Crystal  Space group  Case  Theory  Remark  Result
H-covered 4H-SiC(11$\bar{2}$0)  -  neutral B atom on Si's site, 1.07 nm² slab cell  r2SCAN+rVV10  includes a rearrangement of the surface  Bader charge of the B atom (in the second atomic layer) 1.90 e
InGaZnO$_4$ in the amorphous phase  -  In atom (bonded to 5 O; 3.92 Å from the defect) at interstitial H (charge -1; as H on metal; nearest metals Zn at 1.6 Å, Zn at 1.8 Å, Ga at 2.6 Å, Zn at 2.7 Å and In at 3.2 Å)  r2SCAN meta-GGA  not checked against measurements; a learned potential made the glass; usually not the lowest form at this charge; without the cell's charged background, about 0.2 eV higher per unit of positive charge; with the core hole its sign may differ  initial-state contribution to the In 1s binding energy shift from the average over In atoms in the defect-free film -0.20 eV; initial-state In 1s core-level binding energy shift relative to the same atom in the defect-free structure 0.04 eV
beta-gallium sesquioxide  C2/m, No. 12  defect pair of a substitutional N impurity at the O site and a vacant O site, charge 0, spin 1/2, on the O site with 3 Ga at a mean 1.91 Å and the O site with 4 Ga at a mean 2.01 Å, about Cs symmetry, nucleus: N with 4 Ga at 1.91 to 1.98 Å, part of the defect, 4.16 Å from the atom with the most spin  r2SCAN on HSE06 geometries  this charge is never the stable one; in a test radical the isotropic part was over 25% off the all-electron value  isotropic part of the nitrogen-14 hyperfine tensor 13.3 MHz; ¹⁴N dipolar HFCC A$_{dip}$ (A∥ = A$_{iso}$ + 2A_dip) 1.51 MHz
caesium  Fm$\bar{3}$m, No. 225  at the r2SCAN equilibrium geometry  r2SCAN + spin-orbit coupling + Boltzmann transport with a constant mean free path  not checked against measurements  orbital contribution to the transverse MR ratio (3-axis avg., B·λ = 100 T·nm) 0.020 %; orbital contribution to the transverse MR ratio (3-axis avg., B·λ = 1000 T·nm) 0.54 %; longitudinal orbital magnetoresistance Δρ/ρ at Bℓ = 100 T nm, averaged over three axes 0.024 %; longitudinal orbital magnetoresistance Δρ/ρ at Bℓ = 1000 T nm, averaged over three axes 0.60 %
amorphous TiO$_2$ (4.1 OH per nm²) with Ru(EtCp)2 chemisorbed at a surface O-H site as O-Ru(EtCp)* after loss of one ethylcyclopentadiene molecule  -  reaction Ru(EtCp)* + H2 → RuH* + EtCpH, lateral cell area: 1.46 nm²  r2SCAN+rVV10  not checked against measurements; one patch of a glass that a learned potential made; other bonds change too  reaction energy with the products still adsorbed, referenced to the separated reactants -0.28 eV; reaction energy including product desorption, relative to the separated reactants 2.23 eV; E$_{des}$ of the gaseous product 2.51 eV
beta-trisilicon tetranitride  -  defect pair of a substitutional C impurity at the Si site and a vacant N site, charge -2, spin 1/2, on the N site with 3 Si at a mean 1.74 Å, about C1 symmetry, nucleus: Si with 4 N at 1.72 to 1.77 Å, 3.05 Å from the atom with the most spin  r2SCAN on HSE06 geometries  the isotropic part lacks core polarization  ²⁹Si Fermi contact term -28.1 MHz; axial spin-dipolar term b of the ²⁹Si A-tensor (A∥ = a$_{iso}$ + 2b) -2.83 MHz
polar Pca2₁ Hf$_{0.5}$Zr$_{0.5}$O$_2$ containing Ga on 6.25% of cation sites together with compensating O-site vacancies on 1.56% of O sites  -  (001) thin film under +2% epitaxial strain, equal biaxial, one Hf$_{15}$Zr$_{15}$Ga$_2$O$_{63}$ SQS supercell, single-domain, Cartesian 1 along the longest lattice vector of the polar cell, 3 along +P with fluorite as the zero of polarization  r2SCAN meta-GGA  not checked against measurements  C44 73 GPa; C55 30 GPa; C66 75 GPa
gas-phase dissociative ionization e⁻ + InF3(NCMe) → InF2(NCMe)⁺ + F + 2 e⁻  -  NCMe: acetonitrile  PBE0-D3(BJ)//ωB97X-D3(BJ)  not checked against measurements  thermochemical threshold E$_{th}$(0 K) 11.74 eV
monoclinic ZrO2  P21/c  Ru on Zr's site, net spin 2 μB at charge +2 and 3 μB at charge +1  HISS  the spin is unsure; a lower electronic state was found; such values missed their lab check  lattice relaxation energy in charge state +2, starting from the relaxed structure of charge state +1 0.99 eV; Huang–Rhys factor in charge state +2, starting from the geometry of charge state +1 23; effective vibrational energy ħΩ of the charge +2 state along the +2/+1 configuration coordinate 36 meV; lattice relaxation energy in charge state +1, starting from the relaxed structure of charge state +2 1.74 eV; Huang–Rhys factor in charge state +1, starting from the geometry of charge state +2 57; effective vibrational energy ħΩ of the charge +1 state along the +2/+1 configuration coordinate 27 meV
zinc-blende AlAs  F-43m  O migration by the interstitial mechanism, path: the lowest for long-range travel, charge 0  r2SCAN meta-GGA  a rival form or path lies close; not checked against measurements  migration volume (positive if pressure raises the barrier) -6.8 Å^3; biaxial strain sensitivity of the activation energy for migration, (001) plane, tension positive, signed minimum over orientations 27 meV/%; rate of change of the diffusion barrier with equibiaxial tensile strain in the (001) plane, highest value over orientations 46 meV/%; minimum strain derivative of the migration barrier over orientations, uniaxial stress along [110] (tensile strain positive) -6 meV/%; highest change in migration barrier per unit tensile strain over all orientations, uniaxial stress along [110] 45 meV/%
wolfram  Im$\bar{3}$m, No. 229  substitutional Fe on the W site at the maximum of the generalized stacking fault energy (GSFE) curve for 1/2[1$\bar{1}$1] slip on the (110) plane  PBEsol on r2SCAN geometries  not checked against measurements  ΔE$_{seg}$ (site adjacent to the fault plane, nearest position, negative = segregation favored) -0.477 eV
monoclinic hafnium(IV) oxide  P2$_1$/c, No. 14  interstitial Mo atom, total magnetic moment 0 μB for q = 0 and 1 μB for q = -1, metastable configuration at q = 0  r2SCAN meta-GGA  this method missed its lab check  acceptor ionization energy (0/−) 3.96 eV; (0/−) thermodynamic transition level below the conduction band edge 0.62 eV
one Mn atom on free-standing monolayer 1H-WSe2 with two neighbouring empty Se columns  -  -  r2SCAN+rVV10  not checked against measurements; assumes that the spin changes freely; leaving the opening costs more  ΔE‡ for passage through the sheet, relative to the landing site 1.31 eV; energy barrier for passing through the monolayer from its lowest-energy site 1.37 eV
the gas-phase ligand exchange RuCp2 + AlCl3 → RuCpCl + AlCpCl2  -  -  PW6B95-D3(BJ)//ωB97X-D3(BJ)  not checked against measurements  298 K enthalpy of the transition structure for elementary step 1 of 2 on the singlet PES relative to infinitely separated reactants 62.2 kJ mol⁻¹
H-terminated Si(001)-(2×1) except at the reaction site  -  reaction BH2* + H* → BH* + H2(g) (elimination from an adsorbed fragment; the group's H leaves with the other site's H) at the two atoms of one dimer (Si-BH2 and Si-H), 2.36 nm² slab cell  ωB97M-V//r2SCAN+rVV10  not checked against measurements  forward activation energy 3.15 eV
Zr$_2$Al$_2$O$_7$ glass  -  reaction Al-O + HF → Al-F + H-O of one molecule with one Al-O bond, at one 1.78 Å bond picked as typical, with the attacked Al bonded to 5 O, and the leaving O to 2 Al and 1 Zr at angles of 95° and 136° to the bond, before the molecule comes  r2SCAN+rVV10  a learned potential made the glass  Bader charge on Al at the site of attack 2.50 e; QTAIM charge of the leaving O atom -1.57 e
silicon(IV) oxide  -  knocked-on oxygen atom, α-quartz prototype, PKA CN = 2 (Si), N = 180 atoms, T = 0 K, v$_0$ along [1 -0.75 -0.25 0.2], 66° to a PKA→neighbor bond, impact parameter b = 1.4 Å for O 3.0 Å downrange, E$_{PKA}$ = 17.2 eV, single run  HSE06 on r2SCAN geometries  not checked against measurements; may be off, as a trajectory didn't conserve energy well  excess potential energy ΔE$_{pot}$ over the pristine lattice at the trajectory's highest-energy snapshot 14.20 eV
pentatungsten trisilicide  I4/mcm, No. 140  interstitial O atom  DFT (PBEsol)  not checked against measurements  formation energy relative to the most stable O site in the extreme W-rich limit, where a native defect has zero formation energy 0.62 eV; formation energy relative to the most stable O site in the extreme Si-rich limit, where a native defect has zero formation energy 1.03 eV; defect formation energy relative to the lowest-energy O site, with chemical potentials halfway between their extremes 0.64 eV
clean Mo(110)  -  reaction [C5H7O2]* + MoCl5 → Cl* + [C5H7O2]MoCl4* at a full inhibitor layer of acetylacetone (enol) (bound by Hacac → C5H7O2* + ½ H2; 3.3 per nm²), lateral cell area: 1.54 nm²  optB88-vdW//r2SCAN+rVV10  not checked against measurements; from a constrained structure, not a true saddle; the adsorbed precursor is ionized, so this holds only at about one per cell  E$_a$ from the adsorbed state 1.23 eV
an O vacancy in amorphous In-Ga-Zn oxide (In:Ga:Zn = 1:4:1)  -  Fermi level at the conduction band minimum, against ½O2  HISS  a learned potential made the glass; not checked against measurements  standard deviation of the defect formation energy across sites (q = +2) 0.76 eV
polar orthorhombic (Pca21) HfO2 with La on 12.5% of the cation sites, Ce on 6.25% of the cation sites and compensating vacancies on 3.12% of the O sites  -  stress-free, one quasi-random Hf26La4Ce2O62 cell, single domain, axis 1 the long one and 3 along the polarization as counted from fluorite  HSE06 hybrid DFT  not checked against measurements; the polar phase is strongly distorted  C44 75 GPa; C55 62 GPa; C66 85 GPa
third intermediate in the aqueous cleavage of the Si-N bond of SiF3-NHSiH3 (a cluster model of silicon nitride) by acetic acid  -  3 further explicit waters, etchant at 1 mol/L, associative path; at this point: adduct  B3LYP-D4/C-PCM  -  length of the Si–N bond to the leaving group 1.953 Å; new Si–O bond length 1.645 Å; ∠(new ligand–central atom–leaving group) 88 degrees
AlAgLi$_2$  F$\bar{4}$3m, No. 216  -  DFT (PBEsol)  not checked against measurements  electron-phonon coupling constant λ 0.345; transport e-ph coupling strength λ$_{tr}$ 0.349; logarithmically averaged phonon energy ħω_log 19.6 meV
ZB gallium monoarsenide  -  substitutional Al impurity at the Ga site, neutral point defects, number density 1·10²⁰ cm⁻³  HSE06 (partly with r2SCAN force constants) + T-matrix and Boltzmann transport  the same calculation in r2SCAN missed its lab check  mode-averaged phonon scattering rate at 0.5 THz due solely to defect-induced mass disorder 0.0039 ns⁻¹; mode-averaged phonon scattering rate at 1 THz due solely to defect-induced mass disorder 0.069 ns⁻¹; mode-averaged phonon scattering rate at 1.5 THz due solely to defect-induced mass disorder 0.44 ns⁻¹; mode-averaged phonon scattering rate at 2 THz due solely to defect-induced mass disorder 2.7 ns⁻¹; mode-averaged phonon scattering rate at 3 THz due solely to defect-induced mass disorder 22 ns⁻¹; mode-averaged phonon scattering rate at 4 THz due solely to defect-induced mass disorder 4.7 ns⁻¹
cleavage of the Si–O bond by H$_2$O$_2$ (O–O bond retained) in water for the Si(OSiH$_3$)$_2$(OH)-OSiH$_3$ cluster model of SiO$_2$  -  3 extra explicit H2O, [etchant] = 1 M, associative pathway  ωB97M-V/SMD//B3LYP-D4  this method missed its lab check  gas-phase electronic term ΔE‡_gas of the Gibbs energy of activation at 25 °C -22.2 kJ mol⁻¹; continuum solvation component of the Gibbs free energy barrier at 25 °C 41.0 kJ mol⁻¹; zero-point vibrational energy (ZPVE) contribution to the Gibbs energy of activation at 25 °C 1.6 kJ mol⁻¹; thermal enthalpy contribution to the Gibbs free energy of activation at 25 °C -5.8 kJ mol⁻¹; contribution of the entropy of activation to ΔG‡ at 25 °C (−TΔS‡) 70.0 kJ mol⁻¹
In-Ga-Zn oxide (amorphous, 2:1:1 metal atomic ratio)  -  O atom (bonded to 2 In and 2 Zn; 2.43 Å from the defect) at an O vacancy holding two H (charge 0; as two H on metals; the missing O was bonded to 2 In and 2 Zn; nearest metals Zn at 2.0 Å, In at 2.1 Å, In at 2.2 Å, Zn at 2.5 Å and Zn at 3.4 Å)  r2SCAN meta-GGA  not checked against measurements; a learned potential made the glass; with the core hole its sign may differ  initial-state contribution to the O 1s binding energy shift from the average over O atoms in the defect-free film 0.61 eV; initial-state O 1s core-level binding energy shift relative to the same atom in the defect-free structure 0.33 eV
columbium  Im$\bar{3}$m, No. 229  free-standing [100] nanowire (d = 0.79 nm), 9 atoms per unit cell, T = 300 K, transport along the wire axis  PBEsol on rescaled r2SCAN geometries  not checked against measurements; functionals differ widely on its moments; the k-mesh may miscount a channel  ballistic Landauer conductance at μ − E$_F$ = -0.2 eV 13.0 G₀; ballistic Landauer conductance at μ − E$_F$ = -0.1 eV 14.0 G₀; ballistic Landauer conductance at μ − E$_F$ = +0.1 eV 11.7 G₀; ballistic Landauer conductance at μ − E$_F$ = +0.2 eV 7.83 G₀
the aqueous cleavage of the Zr-O bond of Zr(OH)3-OZr(OH)3 (a cluster model of ZrO2) by HF with H3O⁺  -  3 further explicit waters, etchant at 1 mol/L, its parts already together, a path on which the metal first binds the new group  LC-ωPBE-D3(BJ)/SMD//B3LYP-D4  this method missed its lab check; includes the metal's uptake of water; the metal may hold too few waters; forms with a further bridge, which can be much lower, were left out  Gibbs energy change ΔG for forming the prereaction complex from the separated reactants at 25 °C -125.5 kJ mol⁻¹; Gibbs free energy of the first transition state (Zr-F bond formation) relative to the separated reactants at 25 °C -93.8 kJ mol⁻¹; Gibbs energy with respect to the infinitely separated reactants of the intermediate with the bond intact and a new group other than water coordinated to the metal at 25 °C -175.8 kJ mol⁻¹; Gibbs free energy of TS2 (Zr–O bond cleavage) relative to the separated reactants at 25 °C -126.4 kJ mol⁻¹; Gibbs energy ΔG of the post-reactive complex relative to the reactants at infinite separation (25 °C) -134.7 kJ mol⁻¹
hafnon (hafnium(IV) silicate)  -  defect pair of a substitutional F impurity at the O site and an interstitial H atom, charge 0, C1 symmetry, local vibrational mode: the 3rd highest of 4, mostly of atoms other than the defect's H and F, in a phonon gap  RPBE at r2SCAN's lattice  its lab check passed, but had no case like this  harmonic vibrational frequency (96-site supercell, single k-point) 828 cm^-1
the second transition state in the aqueous cleavage of the Si-O bond of SiF3-OSi(OH)2F (a cluster model of SiO2) by water (helped by H3PO4)  -  3 further explicit waters, etchant at 1 mol/L, associative path; at this point: H transfer  B3LYP-D4/C-PCM  -  length of the Si–O bond to the leaving group 1.651 Å; unsigned wavenumber of the imaginary mode 527 cm^-1
AuAl  P21/m  0.2 at.% excess Au, cell with β = 92°  PBEsol + transition-state theory with r2SCAN vibrations  the same calculation in r2SCAN missed its lab check on diffusion in compounds; a lower path may exist  Arrhenius activation energy at 300 °C of the net-transport (not tracer) diffusivity of Al (across (001)) 1.38 eV; log10 of the net-transport (not tracer) diffusivity of Al in cm²/s at 100 °C (across (001)) -20.9; log10 of the net-transport (not tracer) diffusivity of Al in cm²/s at 300 °C (across (001)) -14.4; log10 of the net-transport (not tracer) diffusivity of Al in cm²/s at 400 °C (across (001)) -12.6
180° domain wall on the (100) plane of Pca2_1 Hf$_{0.5}$Zr$_{0.5}$O$_2$  -  with the tetragonal pattern kept and the polar layers in register, cations ordered in planes that alternate along c  r2SCAN meta-GGA  not checked against measurements  wall energy 225.3 mJ/m²; energy barrier for collective wall migration by one step (O remains in its cation tetrahedron) 104.4 mJ/m²; polarization change across the domain wall, O staying in its cation tetrahedron 103.7 μC cm⁻²